Calculated properties

AlSnS2 (R-3m, no. 166), neutral vacant Al site, 28-atom host supercell, chemical potentials taken from the elemental phases / DFT-PBEsol / E_form 3.43 eV
Sr2MoAlO6 (Fm-3m, no. 225), neutral vacant Al site, 40-atom host supercell, chemical potentials taken from the elemental phases / DFT (r2SCAN) / E_form 5.69 eV
Y2MnNi4P3 (P-4m2), neutral P vacancy (4-fold site), 40-atom cell, from the pure elements / DFT (r2SCAN) / E_form 4.02 eV
lanthanum scandate (LaScO3) (P2_1/m, no. 11), neutral Sc antisite on the La site, 30-atom host supercell, chemical potentials taken from the elemental phases / hybrid DFT (HSE06) / E_form 0.94 eV
LaAuCu4 (F-43m, no. 216), neutral Cu antisite on the Au site, 24-atom host supercell, chemical potentials taken from the elemental phases / LAK (remark: doubtful: it includes the strain energy of another functional's geometry) / E_form 0.81 eV
Na2CdSnCl6 (R3), neutral Sn-on-Na antisite (site 2 of 2), 30-atom cell, from the pure elements / r2SCAN+D3(BJ) (remark: doubtful: the cell isn't fully relaxed) / E_form 4.41 eV
TaNb2MoCo12 (I4mm), neutral Mo-on-Nb antisite (site 1 of 2), 32-atom cell, from the pure elements / DFT-PBEsol / E_form 0.61 eV
breathing pyrochlore CuGaCr4S8, neutral Cu antisite on the S site (next to 3 Cr and 1 Cu), 28-atom host supercell, chemical potentials taken from the elemental phases / PET-OMat-S (machine-learned potential) (remark: not the ground state) / E_form 3.10 eV
In4Ga2Se5S (P3m1, no. 156), neutral Ga antisite on the In site (site 1 of 4), 36-atom host supercell, chemical potentials taken from the elemental phases / DFT (LDA) (remark: doubtful: it includes the strain energy of another functional's geometry) / E_form -0.09 eV
TaTi3C4 (Pm-3m, no. 221), neutral vacant C site (next to 6 Ti), 32-atom host supercell, chemical potentials taken from the elemental phases / rMS-RPBEl (remark: doubtful: it includes the strain energy of another functional's geometry) / E_form 0.75 eV
TiCoAl (I4mm, no. 107), neutral vacant Co site, 27-atom host supercell, chemical potentials taken from the elemental phases / vdW-DF-C09 (remark: doubtful: it includes the strain energy of another functional's geometry) / E_form 1.58 eV
Hf12Al3Sn (P4/mmm, no. 123), neutral vacant Hf site (site 1 of 5), 32-atom host supercell, chemical potentials taken from the elemental phases / DFT-PBEsol / E_form 2.19 eV